Calculated properties

compound, space group, method, result
orthorhombic CsSeCN, "Pnma, orthorhombic", r2SCAN+rVV10, electron density of states mass 2.7 m_e; effective density of conduction states at 300 K 1.1e+20 per cm³; distance to the next conduction band 0.00 eV; hole mass 3.1 m_e; hole density of states mass 10 m_e; effective density of valence states at 300 K 8.4e+20 per cm³
cubic Mg4Co7P6, "Im-3m, cubic", r2SCAN meta-GGA, mean Bader basin volume (Mg) 4.9 Å³; mean Bader basin volume (Co) 12.0 Å³; mean Bader basin volume (P) 16.8 Å³